Calculated properties

## interstitial H near the interface of nitrided SiO2 on 4H-SiC(11-20), 3.8 Å into the 4H-SiC from interface 2, bonded to 1 C + 1 Si at charge +1, bonded to 3 Si at charge -1
HSE06 hybrid DFT results
remark: one site in one model
net spin moment (charge state -1): 0.00 μB
length of the H atom's shortest bond, to Si (charge state -1): 1.744 Å
intrinsic atomic orbital (IAO) charge of the H atom (charge state -1): -0.31 e

## amorphous In-Ga-O with In:Ga = 1:5, O atom (bonded to 3 Ga; 2.65 Å from the defect) at an O vacancy (charge 0; the missing O was bonded to 3 Ga; nearest metals Ga at 1.5 Å, Ga at 1.8 Å, Ga at 2.1 Å, Ga at 3.2 Å and Ga at 3.5 Å)
HSE06 on r2SCAN geometries results
remark: such values missed their lab check; a learned potential made the glass
quadrupole coupling C_Q of ¹⁷O: 6.87 MHz

## bare RuAl(110), surface Ru atom (bonded to 6 Al and 4 Ru, and to Cl and Al of the adsorbate; 0.1 Å above the adsorbate-free surface's top heavy atom) beside reacted AlMeCl2 (split into CH3AlCl (on Ru) and Cl (on Al and Ru)), coverage 1.00 per nm²
PBEsol ΔSCF on r2SCAN+rVV10 geometries results
remark: its lab check passed, but had no case like this; its calibration, in a metal, may not carry over; other products may be lower
core-level Ru 3d5/2 binding energy (from the Fermi level, calibrated to one measured line): 278.82 eV

## perovskite-type SrHfO3 with 2 N and 1 vacancy, both on the O sublattice, per 8 formula units, 0 K clamped monodomain response, lowest-energy atomic arrangement found, zero-stress geometry in P1, axes a_pc ≤ b_pc ≤ c_pc
DFT (PBEsol) results
remark: the same calculation in r2SCAN+rVV10 missed its lab check
mean static permittivity: 29.9
static permittivity along a: 30.0
static permittivity along b: 31.0
static permittivity along c: 28.6

## wurtzite gallium(III) nitride (P63mc), strontium on the gallium site (Sr(Ga)), each chemical potential set to the energy per atom of the pure element
rev-vdW-DF2 with HSE06 band edges results
remark: not converged with the cell's size; not checked against measurements
formation energy with Fermi level in mid gap: 2.52 eV
most stable charge with Fermi level in mid gap: -1 e

## InGaZnO4 in the amorphous state, O atom (bonded to 2 In, 1 Ga and 1 Zn at 1.87 to 2.24 Å), non-defective cell, melt-quench realization 2
HSE06 on r2SCAN geometries results
remark: such values missed their lab check; a learned potential made the glass
quadrupole coupling C_Q of ¹⁷O: 2.34 MHz

## vertical heterostructure of bottom WS2 (AbA), middle MoS2 (BcB) and top WS2 (CbC) monolayers, stacking notation starts at the bottom, capitals mark anions, common in-plane lattice imposed on the layers
HSE06 on r2SCAN+rVV10 geometries results
remark: not checked against measurements
share of the conduction band minimum on layer 2 from the bottom: 100 %
share of the conduction band minimum on layer 3 from the bottom: 0.00 %

## gas-phase ion-pair formation e⁻ + PMe2(OtBu) → PMe2⁻ + OtBu⁺ (rearranged) + e⁻
ωB97M-V//ωB97X-D3(BJ) results
remark: not checked against measurements
thermochemical threshold energy at 0 K: 8.93 eV

## amorphous GeS2, one He atom, at one cell's lowest site, centred 3.64 Å from the nearest atom of the undisturbed glass, closest contact He to S 3.65 Å, at rest
r2SCAN+rVV10 results
remark: a learned potential made the glass
Bader charge of He: -0.01 e
largest displacement of an atom of the glass: 0.02 Å
strain energy of the glass: 0.00 eV

## trigonal tellurium, interstitial tantalum atom (Ta(i))
r2SCAN+rVV10 with HSE06 band edges results
remark: an unsure finite-size correction; a lower state may be missing; a charge may not be stable; this method missed its lab check on levels
zero phonon line (hole capture at charge +1): 0.40 eV
relaxation energy (hole capture at charge +1): 0.11 eV
mean phonon energy (hole capture at charge +1): 12 meV
lower bound on the Huang Rhys factor (hole capture at charge +1): 9.2
classical barrier to nonradiative capture (hole capture at charge +1): 0.20 eV
emission width at 300 K (hole capture at charge +1): 0.18 eV

## gas-phase reaction GeBr4 + HF → GeFBr3 + HBr
CCSD(T)//PBE0-D3(BJ) results
reaction enthalpy at 298 K: 18.6 kJ/mol

## substrate-free Hf0.5Zr0.5O2 film 6 cation layers thick, cut parallel to the (101) plane of the tetragonal P42/nmc crystal, indexed on a 3.6 × 3.6 × 5.2 Å cell, Hf and Zr in alternate planes, bare, doped with 1 La for Hf and 1 interstitial H per 45 Å² cell, dopants in the outermost cation layer
LDA on r2SCAN+rVV10 geometries results
remark: not checked against measurements
solution energy (taking up hexagonal La2O3 and H2O and giving off monoclinic HfO2): -2.672 eV per La
change on doping in the vacuum-level step (face near the dopants minus far face): -1.24 eV

## dissociative attachment of an electron to an isolated Hf(NCO) molecule yielding NCO⁻ and atomic Hf
CCSD(T)//ωB97X-D3(BJ) results
remark: not checked against measurements; an atom's spin-orbit lowering may be too small
thermochemical threshold energy at 0 K: 1.74 eV

## pre-reaction complex of the gas-phase ligand exchange SnCl2 + Al(CH3)3 → Sn(CH3)Cl + Al(CH3)2Cl, S = 0
PW6B95-D3(BJ)//ωB97X-D3(BJ) results
remark: not checked against measurements
enthalpy at 298 K relative to the separated reactants: -18.3 kJ/mol

## amorphous Ga-Zn-O with Ga:Zn = 1:1, Ga atom (with a share of the trapped electrons; neighbours O at 1.82, 1.87 and 1.99 Å; nearest metal Zn at 2.62 Å; 1.5 Å from the defect) at an O vacancy holding one H (charge -1; as H on metal; the missing O was bonded to 1 Ga and 3 Zn; nearest metals Ga at 1.5 Å, Zn at 1.7 Å, Zn at 1.8 Å, Zn at 2.0 Å and Ga at 3.3 Å)
r2SCAN meta-GGA results
remark: not checked against measurements; a learned potential made the glass; metals trap two of the electrons, and in HSE06 such forms are almost never as stable as charge +1; without the cell's charged background, about 0.2 eV higher per unit of positive charge; with the core hole its sign may differ
initial-state Ga 1s binding-energy shift (relative to its element's mean in the defect-free film): 0.01 eV
initial-state Ga 1s binding-energy shift (relative to the same atom without the defect): 0.22 eV

## sinoite (disilicon dinitride oxide), interstitial hydrogen atom complexed with aluminum on the silicon site (H(i)–Al(Si)), charge -1, spin 1/2, about C1 symmetry, nucleus: O with 2 Si at 1.62 Å, 2.39 Å from the atom with the most spin
r2SCAN on HSE06 geometries results
remark: this charge is never the stable one
quadrupole coupling eQVzz/h of ¹⁷O: -5.20 MHz
net spin on the atom (in its Voronoi cell): 0.030 electrons

## alpha-Al2O3 (R-3c), La on Al's site next to interstitial H, charge -1, C1 symmetry
PBEsol at r2SCAN's lattice results
mean distance from H to 2 Al neighbours (for the defect's H, 80-site cell, one k-point): 1.728 Å

## interstitial O in amorphous In-Ga-Zn oxide (In:Ga:Zn = 3:1:1), at a site where it rests at charge 0 as a peroxide ion, with O bonded to In at 2.19 Å, In at 2.24 Å, and O bonded to Zn at 2.05 Å, In at 2.21 Å, In at 2.22 Å, Fermi level at the conduction band minimum, against ½O2
HSE06 (relaxed in HSE06) results
remark: a learned potential made the glass; not checked against measurements, and a related check on crystals missed; one site in one model
formation energy (charge 0): 1.01 eV
formation energy (charge -1): 0.63 eV
formation energy (charge -2): -0.33 eV

## rutile-type TiO2 with 2 substitutional Al on the Ti sublattice and 1 vacancy on the O sublattice per 16-formula-unit cell, lowest arrangement found, (101) film strained 50% of the way to the lattice of IrO2, space group Cm, the ideal rutile cell's axes, single domain at 0 K and fixed strain
r2SCAN+rVV10 with PBEsol's Born charges and ε∞ results
remark: this method missed its lab check; the rutile cell can't hold a distortion that may lower it; functionals give different space groups; for one orientation of the dopants; the cell is polar, so this may be a frozen ferroelectric's response; undoped rutile TiO2 comes out much too soft
permittivity between fields of ±1 MV/cm (normal to the film): 183
polarization induced by 1 MV/cm (normal to the film, in the stiffer sense): 15.79 μC/cm²
energy density stored at 1 MV/cm (normal to the film, in the stiffer sense): 5.81 J/cm³

## Sc-O bond breaking by HF(aq) plus H3O⁺(aq) in Sc2O3 modeled as a Sc(OH)F(H2O)-OSc(OH)2(H2O) cluster, with 3 extra waters treated explicitly, 1 mol L⁻¹ preassembled etchant, metal first coordinates the incoming group
ωB97M-V/SMD//B3LYP-D4 results
remark: this method missed its lab check; includes the metal's uptake of water; the metal may hold too few waters; forms with a further bridge, which can be much lower, were left out
electronic energy of the reactant complex relative to the separated reactants: -249.1 kJ/mol
electronic energy of the first transition state relative to the separated reactants (Sc-F forms): -245.1 kJ/mol
electronic energy of the intermediate relative to the separated reactants (with the bond whole and a new group other than water on the metal): -300.9 kJ/mol
electronic energy of the second transition state relative to the separated reactants (Sc-O breaks): -241.6 kJ/mol
electronic energy of the product complex relative to the separated reactants: -260.9 kJ/mol

## F on O's site in amorphous In-Ga-Zn oxide (In:Ga:Zn = 10:1:1)
HSE06 hybrid DFT results
remark: a learned potential made the glass; not checked against measurements; some sites trap no further electrons; some of its traps are shallow in r2SCAN, and may ionise in a larger cell
standard deviation over sites of the transition level (+1/-1): 0.39 eV

## α-cristobalite SiO2(101) with 4.9 single silanols per nm², reaction O-H* + SiMe3(NMe2) + NH3 → O-SiMe3* + HNMe2 + NH3 (first ligand exchange), 1.63 nm² cell
rev-vdW-DF2//r2SCAN+rVV10 results
remark: not checked against measurements
co-adsorption energy of both molecules before reaction (negative if bound): -1.55 eV
reaction energy (from the separated reactants to the separated products): -0.84 eV
reaction energy (from the separated reactants to the separated products, at the best site found): -0.94 eV
reaction energy (from the separated reactants to the adsorbed products, before desorption): -2.10 eV
desorption energy of both gaseous products: 1.26 eV

## Ge-H oxidation of the Ge model cluster GeH(GeH3)2-H by HO2⁻(aq), concerted oxidation with 6 additional explicit waters, etchant concentration 1 mol L⁻¹
ωB97M-V/SMD//B3LYP-D4 results
remark: this method missed its lab check; probably too high, as this functional overestimates saddles with a long O-O bond
Gibbs energy of the transition state relative to the separated reactants (Ge-O forms, H-O forms, Ge-H breaks and O-O breaks, 25 °C): 131.3 kJ/mol

## polar orthorhombic (Pca21) Hf0.5Zr0.5O2 with uncompensated vacancies on 1.56% of the O sites, clamped to the polar phase's (001) plane at -2% biaxial strain, in its own lowest orientation, one quasi-random Hf16Zr16O63 cell
r2SCAN meta-GGA results
remark: not checked against measurements
shortest edge of the pseudocubic cell: 4.951 Å
middle edge of the pseudocubic cell: 5.158 Å
longest edge of the pseudocubic cell: 5.280 Å